Simulation summary

Re_Mn in TiMnAl₂ [P4/mmm, #123] (1 in 8) was studied in DFT-PBEsol, where its electronic DOS in a window of about ±0.4 eV centered on the Fermi energy equals 0.762 states/eV per atom, its spin polarization near EF equals -16.29 %, its cell spin magnetic moment equals 18.66 μB and its maximum spin magnetic moment on a single atom equals 2.477 μB.
Within r2SCAN+SOC, Nᵢ (q = 0) in Hf₅Cu₃ [P4/mmm, #123] (32-atom cell) is found to have an electronic DOS in a window of about ±0.4 eV centered on the Fermi energy of 0.726 states/eV per atom.
Within vdW-DF3-opt1, NbMo3Al2C2 [P3m1] is found to have an electronic DOS in a window of about ±0.4 eV centered on the Fermi energy of 0.523 states/eV per atom.
Within AM05, Pd_Cu (next to 4 Al and 8 Cu) in Cu₅Al₄ [I4/mmm, #139] (1 in 15) is found to have an electronic DOS in a window of about ±0.4 eV centered on the Fermi energy of 0.266 states/eV per atom.
Within DFT-HSE06, Nb_Co in A15 V₃Co (1 in 8) is found to have an electronic DOS in a window of about ±0.4 eV centered on the Fermi energy of 0.571 states/eV per atom.
A neutral Te interstitial in ZrTaSe2Te2 [P-3m1] (24-atom cell) was studied in optB88-vdW, where its electronic DOS in a window of about ±0.4 eV centered on the Fermi energy equals 0.432 states/eV per atom.
BaZn₂GeSi [I4mm, #107] was studied in DFT-HSE06, where its electronic DOS in a window of about ±0.4 eV centered on the Fermi energy equals 0.141 states/eV per atom.
Within rev-vdW-DF2, Hf_Ti (6-fold site) in Ti₂Ni [Fd-3m, #227] (1 in 16) is found to have an electronic DOS in a window of about ±0.4 eV centered on the Fermi energy of 1.438 states/eV per atom.